Computed values

| compound | symmetry | theory | polar optical phonon (POP) fraction of intrinsic hole scattering at 600 K [%] | best-to-worst-axis S²σ ratio at 600 K from AMSET, at the hole concentration that maximises the best-axis S²σ | p-type PF_max (AMSET, best axis, 600 K) [μW/(cm K²)] | σ (p = 10¹⁹ cm⁻³, 600 K, AMSET) [S/cm] | hole mobility at p = 10¹⁹ cm⁻³ and 600 K (AMSET) [cm² V⁻¹ s⁻¹] |
|---|---|---|---|---|---|---|---|
| orthorhombic K₂PdSe₂ | Immm | AMSET without the carriers' screening of phonons (r²SCAN's bands fitted to HSE06's, with spin-orbit coupling) | 97 | 152.1 | 15.8 | 9 | 6 |
| AgZn2AlTe4 | I-42m | AMSET without the carriers' screening of phonons (r²SCAN's bands fitted to HSE06's, with spin-orbit coupling) | 94 | 1.0 | 14.2 | 40 | 25 |